DFT results

According to EAM (force field), rhombohedral Ta8CoNi3Al12 (R-3m) (remark: doubtful: it relaxed to a cell whose proportions differ from the given one's by over 8%) has an elastic stiffness constant C44 of 33.85 GPa, a frequency of the highest optical mode at Γ in the computed cell of 452.0 cm-1, a mixing energy relative to Ta2NiAl3 and Ta2CoAl3 in the R-3m structure of -0.009 meV per atom, a polycrystalline Poisson's ratio ν (Hill average) of 0.367, a longitudinal wave velocity of the polycrystalline aggregate of 4.454 km s⁻¹ and a polycrystalline transverse sound velocity of 2.042 km s⁻¹.

At the MACE-MPA-0 (machine-learned potential) level, rhombohedral CoNiCu2 (R-3m) shows an elastic stiffness constant C44 of 59.56 GPa, a polycrystalline Poisson's ratio ν (Hill average) of 0.304, a longitudinal wave velocity of the polycrystalline aggregate of 5.436 km s⁻¹, a polycrystalline transverse sound velocity of 2.886 km s⁻¹ and a Debye temperature from elastic constants of 427.1 K.

According to SevenNet-0 (machine-learned potential), Ti7Co6 (R-3m) has an elastic stiffness constant C44 of 16.87 GPa, a polycrystalline Poisson's ratio ν (Hill average) of 0.405, a longitudinal wave velocity of the polycrystalline aggregate of 5.611 km s⁻¹, a polycrystalline transverse sound velocity of 2.242 km s⁻¹ and a Debye temperature from elastic constants of 317.5 K.

At the MACE-MPA-0 (machine-learned potential) level, rhombohedral NbAu2Ag (R3m) shows an elastic stiffness constant C44 of 37.70 GPa and a polycrystalline Poisson's ratio ν (Hill average) of 0.413.

According to PET-OMAD-S (machine-learned potential), YScPd4Sn2 (R-3m) has an elastic stiffness constant C44 of 31.75 GPa, a polycrystalline Poisson's ratio ν (Hill average) of 0.368, a longitudinal wave velocity of the polycrystalline aggregate of 4.175 km s⁻¹, a polycrystalline transverse sound velocity of 1.911 km s⁻¹ and a Debye temperature from elastic constants of 244.8 K.

At the MACE-MPA-0 (machine-learned potential) level, tetragonal Ni2AuCu (P4mm) shows an elastic stiffness constant C44 of 80.84 GPa, a polycrystalline Poisson's ratio ν (Hill average) of 0.348, a longitudinal wave velocity of the polycrystalline aggregate of 4.389 km s⁻¹, a polycrystalline transverse sound velocity of 2.118 km s⁻¹ and a Debye temperature from elastic constants of 300.6 K.

According to PET-MAD-S 1.6 (machine-learned potential), rhombohedral Au3Zn (R-3m) has an elastic stiffness constant C44 of 24.65 GPa and a polycrystalline Poisson's ratio ν (Hill average) of 0.414.

At the PET-OMat-S (machine-learned potential) level, trigonal Ru2Rh3Co5 (P3m1) shows an elastic stiffness constant C44 of 91.87 GPa and a polycrystalline Poisson's ratio ν (Hill average) of 0.265.

At the PET-OMat-S (machine-learned potential) level, tetragonal TiZnIn2 (P4/mmm) shows an elastic stiffness constant C44 of 40.76 GPa and a polycrystalline Poisson's ratio ν (Hill average) of 0.283.

At the SevenNet-0 (machine-learned potential) level, tetragonal Zr4NiZn3 (P4/mmm) shows an elastic stiffness constant C44 of 31.29 GPa, a polycrystalline Poisson's ratio ν (Hill average) of 0.439, a longitudinal wave velocity of the polycrystalline aggregate of 4.292 km s⁻¹, a polycrystalline transverse sound velocity of 1.418 km s⁻¹ and a Debye temperature from elastic constants of 183.1 K.

At the MACE-MPA-0 (machine-learned potential) level, rhombohedral GaAlO3 (R3c) shows an elastic stiffness constant C44 of 105.6 GPa, a polycrystalline Poisson's ratio ν (Hill average) of 0.275, a longitudinal wave velocity of the polycrystalline aggregate of 8.520 km s⁻¹, a polycrystalline transverse sound velocity of 4.749 km s⁻¹ and a Debye temperature from elastic constants of 748.3 K.

According to PET-OMat-S (machine-learned potential), tetragonal CaAu4Ag2 (I4/mmm) has an elastic stiffness constant C44 of 13.63 GPa, a polycrystalline Poisson's ratio ν (Hill average) of 0.381, a longitudinal wave velocity of the polycrystalline aggregate of 3.057 km s⁻¹, a polycrystalline transverse sound velocity of 1.341 km s⁻¹ and a Debye temperature from elastic constants of 165.9 K.

According to PET-OMat-S (machine-learned potential), Hf3Zr2CN4 (I4mm) has an elastic stiffness constant C44 of 122.6 GPa, a polycrystalline Poisson's ratio ν (Hill average) of 0.244, a longitudinal wave velocity of the polycrystalline aggregate of 6.350 km s⁻¹, a polycrystalline transverse sound velocity of 3.693 km s⁻¹ and a Debye temperature from elastic constants of 532.2 K.

According to PET-OMAD-S (machine-learned potential), MgTl2SiTe4 (I-42m) has an elastic stiffness constant C44 of 10.47 GPa, a polycrystalline Poisson's ratio ν (Hill average) of 0.285, a longitudinal wave velocity of the polycrystalline aggregate of 2.379 km s⁻¹, a polycrystalline transverse sound velocity of 1.305 km s⁻¹ and a Debye temperature from elastic constants of 139.1 K.

At the SevenNet-0 (machine-learned potential) level, tetragonal Sc5PdNi4 (P4/mmm) shows an elastic stiffness constant C44 of 22.20 GPa, a polycrystalline Poisson's ratio ν (Hill average) of 0.416, a longitudinal wave velocity of the polycrystalline aggregate of 4.790 km s⁻¹, a polycrystalline transverse sound velocity of 1.817 km s⁻¹ and a Debye temperature from elastic constants of 241.9 K.

At the DFT (PBEsol) level, Co7Ni (Fm-3m) shows an elastic stiffness constant C44 of 163.7 GPa, a largest atomic spin magnetic moment of 1.665 Bohr magnetons and a polycrystalline Poisson's ratio ν (Hill average) of 0.304.